Calculated properties

Compound; Symmetry; Functional; Result
Zr2Ni3Sn2; #160; DFT (r2SCAN); "imaginary part of the interband dielectric function at 0.5 eV 28; imaginary part of the interband dielectric function at 0.75 eV 29; imaginary part of the interband dielectric function at 1 eV 21; imaginary part of the interband dielectric function at 1.25 eV 16; imaginary part of the interband dielectric function at 1.5 eV 19; imaginary part of the interband dielectric function at 2 eV 17"
Mg2Rh5GeB2; #127; DFT (r2SCAN); "imaginary part of the interband dielectric function at 0.5 eV 47; imaginary part of the interband dielectric function at 0.75 eV 45; imaginary part of the interband dielectric function at 1 eV 29; imaginary part of the interband dielectric function at 1.25 eV 24; imaginary part of the interband dielectric function at 1.5 eV 20; imaginary part of the interband dielectric function at 2 eV 17"
LaCo2B6; #71; DFT (r2SCAN); "imaginary part of the interband dielectric function at 3 eV 10; imaginary part of the interband dielectric function at 5 eV 9.4"
Sr2Cu3ZnGe4; #115; DFT (r2SCAN); "imaginary part of the interband dielectric function at 0.5 eV 66; imaginary part of the interband dielectric function at 0.75 eV 32; imaginary part of the interband dielectric function at 1 eV 22; imaginary part of the interband dielectric function at 1.25 eV 18; imaginary part of the interband dielectric function at 1.5 eV 13; imaginary part of the interband dielectric function at 2 eV 6.6"
Mg2Pd3Pt; #65; DFT (r2SCAN); "imaginary part of the interband dielectric function at 0.5 eV 50; imaginary part of the interband dielectric function at 0.75 eV 41; imaginary part of the interband dielectric function at 1 eV 36; imaginary part of the interband dielectric function at 1.25 eV 24; imaginary part of the interband dielectric function at 1.5 eV 23; imaginary part of the interband dielectric function at 2 eV 19"
Y3Pt2Ga7; #65; DFT (r2SCAN); "imaginary part of the interband dielectric function at 0.5 eV 49; imaginary part of the interband dielectric function at 0.75 eV 34; imaginary part of the interband dielectric function at 1 eV 39; imaginary part of the interband dielectric function at 1.25 eV 34; imaginary part of the interband dielectric function at 1.5 eV 32; imaginary part of the interband dielectric function at 2 eV 20"
Ti2AlSn; P4/mmm; DFT (r2SCAN); "imaginary part of the interband dielectric function at 0.5 eV 76; imaginary part of the interband dielectric function at 0.75 eV 43; imaginary part of the interband dielectric function at 1 eV 28; imaginary part of the interband dielectric function at 1.25 eV 23; imaginary part of the interband dielectric function at 1.5 eV 18; imaginary part of the interband dielectric function at 2 eV 14"
Y6BiP3S2; #12; DFT (r2SCAN); "imaginary part of the interband dielectric function at 0.5 eV 9.3; imaginary part of the interband dielectric function at 0.75 eV 3.3; imaginary part of the interband dielectric function at 1 eV 3.3; imaginary part of the interband dielectric function at 1.25 eV 2.6; imaginary part of the interband dielectric function at 1.5 eV 3.2; imaginary part of the interband dielectric function at 2 eV 4.4"
La3Ir2Cu2Ge4; #71; DFT (r2SCAN); "imaginary part of the interband dielectric function at 3 eV 11; imaginary part of the interband dielectric function at 5 eV 9.2"
Ca2AgAu7; #115; DFT (r2SCAN); "imaginary part of the interband dielectric function at 3 eV 9.1; imaginary part of the interband dielectric function at 5 eV 5.3"
Y3ScSn2C; #71; DFT (r2SCAN); "imaginary part of the interband dielectric function at 3 eV 9.1; imaginary part of the interband dielectric function at 5 eV 6.8"
BiAlSe2; #15; r²SCAN+rVV10; "imaginary part of the interband dielectric function at 3 eV 10; imaginary part of the interband dielectric function at 5 eV 6.3"